optB86b-vdW run on AbC CbA-stacked bilayer HfS2 with antiparallel layer orientation, compressed along the stacking direction at 4 GPa, stacking written bottom first, anions in caps (remark: not checked against measurements; sensitive to the choice of valence shells) finished: enthalpy difference ΔH with respect to the AbC AcB stacking order = 183.09 meV per unit cell, distance from the top atomic plane of the lower layer to the bottom atomic plane of the upper layer = 3.100 Å
HSE06 hybrid DFT run on BeO in the B4 (wurtzite) structure, σij = 0 for all components (remark: not checked against measurements) finished: ε⊥^S (static, E ⊥ c) = 6.66, static dielectric constant parallel to c at constant strain, ε∥^S = 7.45, in-plane optical dielectric constant (perpendicular to c) = 2.93, ε∞ parallel to c = 2.98
r2SCAN meta-GGA run on amorphous InGaZnO4 quenched at 270 K/ps, O atom (bonded to 2 In and 2 Zn; 2.95 Å from the defect) at an O vacancy (charge 0; the missing O was bonded to 2 In and 1 Ga; nearest metals Ga at 1.1 Å, In at 2.0 Å, In at 3.0 Å, Zn at 3.2 Å and In at 3.6 Å) (remark: such values missed their lab check; a learned potential made the glass; includes a lasting rearrangement of the glass) finished: C_Q (e²qQ/h) of ¹⁷O = 2.10 MHz, EFG asymmetry parameter η = 0.86
PBE0-D3(BJ)//ωB97X-D3(BJ) run on the gas-phase dissociative ionization e⁻ + YCl3(AsH3) → YCl2(AsH3)⁺ + Cl + 2 e⁻ (remark: not checked against measurements) finished: 0 K thermochemical threshold energy = 11.23 eV
HSE06 hybrid DFT run on monoclinic ZrO2 (space group P21/c), oxygen interstitial next to an oxygen interstitial, charge +1, spin 1/2, about C1 symmetry, nucleus: Zr with 8 O at 2.10 to 2.28 Å, 2.22 Å from the atom with the most spin (remark: the sign means little, as η is near 1) finished: e²qQ/h (⁹¹Zr) = -31.6 MHz, EFG asymmetry parameter η = 0.91
HISS run on alpha-quartz SiO2 (space group P3221), S on O's site, net spin 1 μB at charge +1 and 0 μB at charge 0 (remark: this method missed its lab check) finished: (+/0) level relative to the valence band maximum = 2.22 eV, (+/0) level's depth below the conduction band minimum = 6.75 eV
r2SCAN-D4/SMD//B3LYP-D4 with 12 explicit outer waters run on aqueous half-reaction [MoOF4(OH)]²⁻ + H⁺ + e⁻ ⇌ [MoF4(OH)2]²⁻ (remark: the method's mean absolute error on like measurements is 0.30 V) finished: standard electrode potential relative to the standard hydrogen electrode (SHE) = -0.54 V
ωB97M-V//ωB97X-D3(BJ) run on gas-phase dissociation B(OH2)⁻ (in loosely held pieces) → B⁻ + H2O (remark: not checked against measurements) finished: energy change on dissociation at 0 K = 5.67 eV